Computed values

Na on Sr's site next to Na on Sr's site in tetragonal SrTiO3 [I4/mcm] (charge -1, spin 1/2, about C1 symmetry, nucleus: Na with 8 O at 2.54 to 2.85 Å, part of the defect, 2.83 Å from the atom with the most spin) was studied in r²SCAN on HSE06 geometries (remark: this charge is never the stable one; some of the distortion may be the host's own; the isotropic part lacks core polarization), where its isotropic ²³Na HFCC equals -2.11 MHz and its ²³Na axial hyperfine parameter b (with A∥ = a + 2b) equals 0.59 MHz.
Na on the Ga site in zinc-blende GaAs (charge -1, spin 1/2, about C3v symmetry, nucleus: Na with 4 As at 2.65 to 2.68 Å, part of the defect, 2.68 Å from the atom with the most spin) was studied in r²SCAN on HSE06 geometries (remark: the isotropic part lacks core polarization), where its isotropic ²³Na HFCC equals 11.8 MHz and its ²³Na axial hyperfine parameter b (with A∥ = a + 2b) equals 8.46 MHz.
Within r²SCAN on HSE06 geometries, Na on Al's site in alpha-Al2O3 [R-3c] (charge +1, spin 3/2, about C3 symmetry, nucleus: Na with 6 O at 2.12 to 2.23 Å, part of the defect, 2.12 Å from the atom with the most spin) (remark: the ground state is unsure; the isotropic part lacks core polarization) is found to have an isotropic ²³Na HFCC of 2.92 MHz and a ²³Na axial hyperfine parameter b (with A∥ = a + 2b) of -0.54 MHz.
Na on the Mg site in MgO [Fm-3m] (charge 0, spin 1/2, about Cs symmetry, nucleus: Na with 6 O at 2.17 to 2.23 Å, part of the defect, 2.23 Å from the atom with the most spin) was studied in r²SCAN on HSE06 geometries (remark: HSE06, which gave the structure, may spread the hole too far; its structure isn't quite that of the measured centre; the isotropic part lacks core polarization), where its isotropic ²³Na HFCC equals -8.63 MHz and its ²³Na axial hyperfine parameter b (with A∥ = a + 2b) equals 2.24 MHz.